Calculated properties

Compound  Space group  System  observed  Theory  Remark  Result
Ga3AlAs4  R3m  (11-20) surface, 4.0 Å film  -  r2SCAN meta-GGA  doubtful: it includes the strain energy of another functional's geometry  E_surf 0.6 J/m²
rutile TiO2  P42/mnm  (100) surface, 9.2 Å film  TiO2 (rutile, P42/mnm): mean surface energy = 2.2 J/m² (surface enthalpy)  MACE-MPA-0+D3(BJ) (machine-learned potential)  -  E_surf 1.0 J/m²
SrPbTi₂O₆  Pmm2, orthorhombic  neutral missing O atom (v_{O}) (site 1 of 4), simulation box of 40 atoms  -  DFT (PBEsol)  doubtful  net spin magnetisation per cell 0.192 μ_B; max. atomic spin moment ms 0.024 μ_B
Bi₂SnGeO₇  Imma, orthorhombic  -  -  rSCAN  -  conduction-band effective mass 0.42 m_e
Ir₄Cd  R3̄m, rhombohedral  -  -  PET-OMAD-S (machine-learned potential)  -  atomic volume 15 Å³/atom
spinel CdIn2O4  Fd-3m  neutral O vacancy, 28-atom cell, from the pure elements  -  SevenNet-0+D3(BJ) (machine-learned potential)  -  E_form 4.0 eV
PdNiGeSi (010)  P2₁/m, monoclinic  5.1 Å thick film  -  DFT (PBEsol)  -  work function 4.6 eV
IrAl₃  R3̄m, rhombohedral  -  -  r²SCAN+rVV10  doubtful  average Fermi velocity 6.726 10⁵ m/s